[B2GP-PLYP-D3(BJ)//ωB97X-D3(BJ)] reaction WH2F2(g) + e⁻ → WH2F⁺(g) + F⁻(g) + e⁻ (remark: not checked against measurements; a ground state's spin is unsure): thermochemical onset at 0 K = 10.94 eV
[CCSD(T)//ωB97X-D3(BJ)] gas-phase dissociative ionization e⁻ + BH2(OtBu) → BH2⁺ + OtBu + 2 e⁻ (remark: not checked against measurements): thermochemical onset at 0 K = 14.27 eV
[r2SCAN-D4//ωB97X-D3(BJ)] gas-phase dissociative electron attachment e⁻ + Ir(iPr-amd)(CO)2 → Ir(CO)2 + iPr-amd⁻, iPr-amd: N,N'-diisopropylacetamidinato (remark: not checked against measurements): thermochemical onset at 0 K = 2.73 eV
[PBE0-D3(BJ)//ωB97X-D3(BJ)] the gas-phase dissociative electron attachment e⁻ + ZrCl3(NEtMe) → ZrCl2(NEtMe) + Cl⁻ (remark: not checked against measurements): thermochemical onset at 0 K = 1.47 eV
[r2SCAN-D4//ωB97X-D3(BJ)] electron-impact cracking of LaCl2(SH) gas to LaCl2⁺ + SH + 2e⁻ (remark: not checked against measurements): thermochemical onset at 0 K = 9.83 eV
[r2SCAN-D4//ωB97X-D3(BJ)] the gas-phase dissociative ionization e⁻ + AsH2(OSiMe3) → AsH(OSiMe3) + H⁺ + 2 e⁻ (remark: not checked against measurements): thermochemical onset at 0 K = 16.44 eV
[ωB97M-V//ωB97X-D3(BJ)] Cl atom elimination from AlCl2Br upon gas-phase electron capture to leave the AlClBr⁻ anion (remark: not checked against measurements): thermochemical onset at 0 K = 2.46 eV
[r2SCAN-D4//ωB97X-D3(BJ)] appearance of Cl⁺ from gaseous RuCl2(NH2) under electron impact (co-products: RuCl(NH2) + 2 e⁻) (remark: not checked against measurements): thermochemical onset at 0 K = 16.34 eV
[CCSD(T)//ωB97X-D3(BJ)] appearance of O⁺ from gaseous RuO2Cl2 under electron impact (co-products: RuOCl2 + 2 e⁻) (remark: not checked against measurements; some of this molecule's thresholds have a large triples correction; a ground state's spin is unsure; spin-contaminated): thermochemical onset at 0 K = 17.42 eV
[CCSD(T)//ωB97X-D3(BJ)] electron-impact cracking of Fe(CO)4 gas to Fe(CO)3⁺ + CO + 2e⁻ (remark: not checked against measurements; a large triples correction; a ground state's spin is unsure): thermochemical onset at 0 K = 8.76 eV
[CCSD(T)//ωB97X-D3(BJ)] the gas-phase dissociative ionization e⁻ + SiF2Br2 → SiF2Br + Br⁺ + 2 e⁻ (remark: not checked against measurements): thermochemical onset at 0 K = 15.76 eV
[B2GP-PLYP-D3(BJ)//ωB97X-D3(BJ)] gas-phase dissociative electron attachment e⁻ + Zn(CH2Ph)Cl → Zn(CH2Ph) + Cl⁻ (remark: not checked against measurements): thermochemical onset at 0 K = 0.99 eV